formula	symmetry	functional	alloy formation enthalpy from the C2/m parent compounds PbO2 and SnO2 [meV/atom]
O6Pb2Sn	C2/m, No. 12	N12	5.556